First-principles data

Crystal; Space group; Case; Functional; Lattice constant a [Å]; Lattice constant c [Å]; Mean distance from the doped site to its 4 nearest neighbours [Å]; Change in volume per atom [%]
Al4PAs3; I-42m; Sb substituting for P, 1 in 5; DFT (r2SCAN); 5.660; 11.32; 2.605; 1.835